Calculated properties

Formula	Symmetry	Method	Result
Ru3Ni	Pmmm	PW91	density of states within about 0.2 eV of the Fermi level 1.212 states/eV per atom; mean Fermi velocity 3.794 10⁵ m/s
Ruddlesden–Popper Li₂SrTa₂O₇	I4/mmm	PBEsol	mean electron mass 0.41 m_e